At the DFT-HSE06 level, a Ce substitutional on Mg in tetragonal magnesium fluoride (remark: this charge state isn't settled) shows a distance from the Ce atom to its nearest neighbour, F (charge +2) of 2.12 Å, a displacement of the Ce atom from the lattice site (charge +2) of 0.24 Å, a distance from the Ce atom to its nearest neighbour, F (charge +1) of 2.22 Å, a displacement of the Ce atom from the lattice site (charge +1) of 0.04 Å, a distance from the Ce atom to its nearest neighbour, F (charge 0) of 2.26 Å and a displacement of the Ce atom from the lattice site (charge 0) of 0.00 Å.